Crystal  Case  Method  Remark  Charge state stable throughout the bandgap of single-layer MoS2 [e]
O vacancy near the interface of an amorphous SiO2 layer on a MoS2 monolayer  layer: amorphous SiO2, distance from interface 1: 4.1 Å, bonded atoms: 2 Si  HSE06+D3(BJ)  one site in one model; shallow levels aren't counted  0.00